Computed values

Q: What does r2SCAN meta-GGA give for intermetallic YNiBi (P6_3mc)?
A: The average volume per atom is 22.2 Å³/atom.

Q: What does r2SCAN meta-GGA give for CaSc3O3N (Pm-3m)?
A: The incompressibility is 179 GPa.

Q: What does Boltzmann equation in PET-MAD, on a structure that the potential relaxed and DFT didn't give for hafnium oxide (HfO2) (I4_1/amd) (temperature: 300)?
A: The relative coherence contribution to the lattice thermal conductivity at room temperature (BTE, machine-learned potential) is 2.37 %, the 4-phonon scattering normalised by total scattering for heat-transporting modes at room temperature (phonon Boltzmann equation, MLFF) is 9.1 %, the phonon mean free path at 50% cumulative lattice thermal conductivity at room temperature (BTE, machine-learning potential) is 28.4 nm, the phonon thermal conductivity along a at room temperature from the BTE with MLIP force constants is 16.06 W/(m K), the κ_L along b at room temperature (BTE, MLIP) is 16.06 W/(m K) and the κ_L along c at room temperature (MLIP-BTE) is 7.58 W/(m K).
Measurements on HfO2 (phase not stated) find a thermal conductivity of 1.73 W/(m K) (ceramic, density 9.0 g/cm3) and a thermal conductivity of 1.14 W/(m K) (298 to 698 K).

Q: What does Boltzmann equation in the hybrid HSE06 give for BePtS2 (P-4m2) (temperature: 300)?
A: The HSE06 lattice thermal conductivity κ_lat at room temperature, averaged over x, y and z is 52.9 W/(m K), the HSE06-BTE phonon thermal conductivity at room temperature, minimised over all directions is 19.44 W/(m K), the κ_L anisotropy (max/min) at room temperature from the HSE06 phonon BTE is 3.58, the HSE06-BTE average phonon linewidth normalized by frequency at room temperature is 0.30 % and the coherence fraction κ_C/κ_L at room temperature (HSE06, BTE) is 0.00 %.

Q: What does a thermal average over PBEsol's bands (fitted to HSE06's, with spin-orbit coupling) give for CaPo (Fm-3m) (carriers: electrons)?
A: The electron conductivity effective mass (HSE06) is 0.343 m₀.

Task: estimate the the bands' velocities (r2SCAN, with PBEsol's spin-orbit correction) result for intermetallic Ta2VRe2 (I4mm).
Answer: plasma frequency ω_p (r²SCAN, with any spin-orbit correction) 4.70 eV

Task: estimate the r2SCAN meta-GGA result for lutetium magnesium titanium oxide (Lu2MgTiO6) (P2_1/c).
Answer: incompressibility 183 GPa

Q: What does r2SCAN meta-GGA give for a (110) slab of intermetallic TaMn (Pm-3m) (NM calculation)?
A: The E_vac − E_F is 4.73 eV.

Task: estimate the r2SCAN+rVV10 result for InGa2Al2Sb5 (C2).
Answer: crystal density 5.10 g/cm3, E_compound − E_competing phases 5 meV atom⁻¹ and cohesion energy 3.23 eV/atom

Q: What does r2SCAN meta-GGA give for OsBeGe (Fdd2)?
A: The formation energy is -0.19 eV/atom.

Q: What does r2SCAN meta-GGA give for a (010) slab of CaLaN3Nb2O3 (Pm)?
A: The IP is 3.98 eV.

Q: What does r2SCAN meta-GGA give for protactinium ruthenium arsenide (Pa4Ru7As6) (Im-3m)?
A: The magnetic moment per atom is 0.00 Bohr magnetons per atom.